Simulation summary

[DFT-r2SCAN] Co4Cu5 [I4/mmm]: lattice constant a = 7.473 Å, lattice constant c = 3.611 Å, density = 9.116 g/cm³, mean distance to the nearest neighbour = 2.488 Å, mean distance from Co to its 12 nearest neighbours = 2.511 Å